Calculated properties

formula	system	functional	remark	result
aqueous cleavage of the Si-O bond of Si(OH)2-O in the ring Si(OH)2O(SiH2O)3 (a cluster model of SiO2) by OH⁻	1 M etchant, 3 more waters treated explicitly, associative channel	PBE0-D3(BJ)/SMD//B3LYP-D4	this method missed its lab check; the change with temperature is unreliable	log10(k_Eyring/s⁻¹) per bond at 80 °C with 1 mol/L etchant 2.0
splitting of Ti(OH)2F-OTi(OH)3 (TiO2 model cluster) at the Ti–O bond by H2O2 (its O–O bond remaining unbroken) under aqueous conditions	plus 3 explicit H2O, etchant conc. 1 M, route beginning with attachment of the incoming group to the metal	LC-ωPBE-D3(BJ)/SMD//B3LYP-D4	this method missed its lab check; the change with temperature is unreliable; the metal has fewer neighbors than in many solids, so may react far more easily than its film; the metal may hold too few waters; ωB97M-V's barriers on metals are below measured ones; forms with a further bridge, which can be much lower, were left out	log10(k_Eyring/s⁻¹) per bond at 80 °C with 1 mol/L etchant 6.6
the aqueous cleavage of the Si-C bond of Si(OH)3-CH2CH2SiH3 (a cluster model of SiC or SiCO) by water	3 further explicit waters, in pure water, direct path with no adduct	PBE0-D3(BJ)/SMD//B3LYP-D4	this method missed its lab check; the change with temperature is unreliable	base-10 logarithm of the per-bond Eyring rate (s⁻¹) in neat water at 80 °C -17.8; base-10 logarithm of the per-bond Eyring rate (s⁻¹) in neat water at 160 °C -13.9
Si-Si bond cleavage in SiH(OSiH3)2-SiH3 (a cluster model of the native oxide on silicon) by HF2⁻ in aqueous solution	1 M etchant, 3 more waters treated explicitly, associative channel	LC-ωPBE-D3(BJ)/SMD//B3LYP-D4	this method missed its lab check; the change with temperature is unreliable; rough, as its top isn't a saddle	log10(k_Eyring/s⁻¹) per bond at 80 °C with 1 mol/L etchant -0.5
F⁻-induced Si–N scission of Si(OSiH3)2(OH)-NHSiH3 (SiON cluster model) in water	1 M etchant, 3 more waters treated explicitly, associative channel	PBE0-D3(BJ)/SMD//B3LYP-D4	this method missed its lab check; the change with temperature is unreliable; ωB97M-V's Si-N barriers are far below those from measured etch rates	log10(k_Eyring/s⁻¹) per bond at 80 °C with 1 mol/L etchant 1.4
breaking of the Si–H bond in SiHF2-H by aqueous HF2⁻	1 M etchant, 3 more waters treated explicitly, associative channel	r2SCAN-D4/SMD//B3LYP-D4	this method missed its lab check; the change with temperature is unreliable	log10(k_Eyring/s⁻¹) per bond at 80 °C with 1 mol/L etchant 7.6
joint attack of HF and H3O⁺ on Si(OH)3-OHf(OH)3 (a cluster representing hafnium silicate) that breaks the Si–O bond in water	1 M pre-complexed etchant, +3 explicit H2O, associative route	r2SCAN-D4/SMD//B3LYP-D4	this method missed its lab check; the change with temperature is unreliable; the metal has fewer neighbors than in many solids, so may react far more easily than its film; the metal may hold too few waters; forms with a further bridge, which can be much lower, were left out	decadic logarithm of the Eyring–Polanyi rate per bond in s⁻¹ at 80 °C with the pre-formed etchant complex at 1 mol dm⁻³ 4.4
the aqueous cleavage of the Si-O bond of Si(OH)2F-OSiH3 (a cluster model of SiO2) by H2O2 (keeping its O-O bond)	3 further explicit waters, etchant at 1 mol/L, associative path	LC-ωPBE-D3(BJ)/SMD//B3LYP-D4	this method missed its lab check; the change with temperature is unreliable	log10(k_Eyring/s⁻¹) per bond at 80 °C with 1 mol/L etchant -1.1
aqueous Si(OSiH3)2(OH)-OSiH3 + F⁻ reaction (Si–O cleavage, SiO2 cluster model)	1 M etchant, 3 more waters treated explicitly, associative channel	r2SCAN-D4/SMD//B3LYP-D4	this method missed its lab check; the change with temperature is unreliable	log10(k_Eyring/s⁻¹) per bond at 80 °C with 1 mol/L etchant 1.4
aqueous Ge–Si oxidation reaction between H2O2 and the Ge(SiH3)(OH)2–SiH3 molecular cluster model of SiGe	no further explicit waters, etchant at 1 mol/L, one-step oxidation	r2SCAN-D4/SMD//B3LYP-D4	this method missed its lab check; the change with temperature is unreliable; B3LYP-D4 and ωB97M-V disagree, so the saddle may be misplaced; a lower path may exist; ωB97M-V's barriers for Ge and SiGe are far above those from measured etch rates	log10(k_Eyring/s⁻¹) per bond at 80 °C with 1 mol/L etchant -1.4
the aqueous cleavage of the Si-O bond of SiF3-OSi(OH)3 (a cluster model of SiO2) by H3PO4 with H3O⁺	3 further explicit waters, etchant at 1 mol/L, its parts already together, associative path	r2SCAN-D4/SMD//B3LYP-D4	this method missed its lab check; the change with temperature is unreliable	decadic logarithm of the Eyring–Polanyi rate per bond in s⁻¹ at 80 °C with the pre-formed etchant complex at 1 mol dm⁻³ 4.2; decadic logarithm of the Eyring–Polanyi rate per bond in s⁻¹ at 160 °C with the pre-formed etchant complex at 1 mol dm⁻³ 3.7
Si–H oxidation in Si(SiH3)(SnH3)(OH)–H (SiGeSn model cluster) by HO2⁻(aq)	multistep oxidation in 1 M etchant with 3 extra explicit solvent waters	LC-ωPBE-D3(BJ)/SMD//B3LYP-D4	this method missed its lab check; the change with temperature is unreliable	log10(k_Eyring/s⁻¹) per bond at 80 °C with 1 mol/L etchant -1.7
wet-etch step in which aqueous OH⁻ breaks the W-O bond of the WO3 cluster model WO2(OH)-OWO2OH	no further explicit waters, etchant at 1 mol/L, hydrolysis	PBE0-D3(BJ)/SMD//B3LYP-D4	this method missed its lab check; the change with temperature is unreliable; the metal has fewer neighbors than in many solids, so may react far more easily than its film; the metal may hold too few waters; with so few waters the separated reactants lie too high, so the etchant seems too reactive; ωB97M-V's barriers on metals are below measured ones; forms with a further bridge, which can be much lower, were left out	log10(k_Eyring/s⁻¹) per bond at 80 °C with 1 mol/L etchant 9.3
acid hydrolysis of the Si–F bond in Si(SiH3)3–F (a cluster model of halogen-etched silicon) by H3O⁺ in aqueous solution	no further explicit waters, etchant at 1 mol/L, direct path with no adduct	PBE0-D3(BJ)/SMD//B3LYP-D4	this method missed its lab check; the change with temperature is unreliable; with so few waters the separated reactants lie too high, so the etchant seems too reactive	log10(k_Eyring/s⁻¹) per bond at 80 °C with 1 mol/L etchant -14.8; log10(k_Eyring/s⁻¹) per bond at 160 °C with 1 mol/L etchant -10.7
aqueous oxidation of the Si-Si bond of Si(OSiH3)2(SiH3)-SiH3 (a cluster model of silicon under its native oxide) by HO2⁻	multistep oxidation in 1 M etchant with 3 extra explicit solvent waters	r2SCAN-D4/SMD//B3LYP-D4	this method missed its lab check; the change with temperature is unreliable; rough, as its top isn't a saddle	log10(k_Eyring/s⁻¹) per bond at 80 °C with 1 mol/L etchant 8.0
oxidation by aqueous peracetic acid (PAA) of the Ge–Ge bond in germanium modeled as a Ge(GeH3)(OH)2–GeH3 cluster	multistep oxidation in 1 M etchant with 3 extra explicit solvent waters	ωB97M-V/C-PCM//B3LYP-D4	this method missed its lab check; the change with temperature is unreliable; ωB97M-V's barriers for Ge and SiGe are far above those from measured etch rates	log10(k_Eyring/s⁻¹) per bond at 80 °C with 1 mol/L etchant -6.9
HF attack on a GeF3-SiH3 cluster representing SiGe with Ge–Si bond rupture in aqueous medium	1 M etchant, 3 more waters treated explicitly, associative channel	LC-ωPBE-D3(BJ)/SMD//B3LYP-D4	this method missed its lab check; the change with temperature is unreliable; ωB97M-V's barriers for Ge and SiGe are far above those from measured etch rates	log10(k_Eyring/s⁻¹) per bond at 80 °C with 1 mol/L etchant -15.9
aqueous cleavage of the Si-Cl bond of Si(OSiH3)(OH)2-Cl (a cluster model of SiO2 with leftover Cl) by acid hydrolysis with H3O⁺	1 M etchant, 3 more waters treated explicitly, associative channel	ωB97M-V/C-PCM//B3LYP-D4	this method missed its lab check; the change with temperature is unreliable; probably too high, as the hydronium must stay beside the bond	log10(k_Eyring/s⁻¹) per bond at 80 °C with 1 mol/L etchant 0.6; log10(k_Eyring/s⁻¹) per bond at 160 °C with 1 mol/L etchant 1.0
Si–O scission in SiO2 by F⁻(aq) with NH4⁺(aq) (cluster model: Si(OSiH3)2F-OSiH3)	1 M pre-complexed etchant, +3 explicit H2O, associative route	ωB97M-V/C-PCM//B3LYP-D4	this method missed its lab check; the change with temperature is unreliable	decadic logarithm of the Eyring–Polanyi rate per bond in s⁻¹ at 80 °C with the pre-formed etchant complex at 1 mol dm⁻³ -0.7
Si–N bond scission in Si(CH2SiH3)(OH)2-NHSiH3, a molecular model of SiCN, via acidic hydrolysis with H3O⁺ in water	1 M etchant, 3 more waters treated explicitly, associative channel	ωB97M-V/C-PCM//B3LYP-D4	this method missed its lab check; the change with temperature is unreliable; ωB97M-V's Si-N barriers are far below those from measured etch rates	log10(k_Eyring/s⁻¹) per bond at 80 °C with 1 mol/L etchant 4.5; log10(k_Eyring/s⁻¹) per bond at 160 °C with 1 mol/L etchant 4.0
the aqueous cleavage of the Si-Si bond of SiH(NH2)2-SiH3 (a cluster model of silicon-rich nitride) by OH⁻	3 further explicit waters, etchant at 1 mol/L, associative path	ωB97M-V/C-PCM//B3LYP-D4	this method missed its lab check; the change with temperature is unreliable	log10(k_Eyring/s⁻¹) per bond at 80 °C with 1 mol/L etchant 4.8
HF attack on a GaCl2(H2O)-SbH2 cluster representing GaSb with Ga–Sb bond rupture in aqueous medium	plus 3 explicit H2O, etchant conc. 1 M, route beginning with attachment of the incoming group to the metal	ωB97M-V/C-PCM//B3LYP-D4	this method missed its lab check; the change with temperature is unreliable; the metal has fewer neighbors than in many solids, so may react far more easily than its film; the metal may hold too few waters; ωB97M-V's barriers on metals are below measured ones	log10(k_Eyring/s⁻¹) per bond at 80 °C with 1 mol/L etchant -2.1
aqueous oxidation of the Si-C bond of Si(OH)3-CH3 (a cluster model of a low-k organosilicate) by H2O2 with F⁻	stepwise oxidation by 1 molar preassociated etchant with 3 added explicit waters	LC-ωPBE-D3(BJ)/SMD//B3LYP-D4	this method missed its lab check; the change with temperature is unreliable	decadic logarithm of the Eyring–Polanyi rate per bond in s⁻¹ at 80 °C with the pre-formed etchant complex at 1 mol dm⁻³ -17.0
aqueous cleavage of the Si-Si bond of SiH(OH)-SiH2 in the ring SiH(OH)(SiH2)3 (a cluster model of amorphous silicon) by OH⁻	1 M etchant, 3 more waters treated explicitly, associative channel	DLPNO-CCSD(T)/CBS//B3LYP-D4 plus ωB97M-V/SMD solvation	this method missed its lab check; the change with temperature is unreliable	log10(k_Eyring/s⁻¹) per bond at 80 °C with 1 mol/L etchant 4.0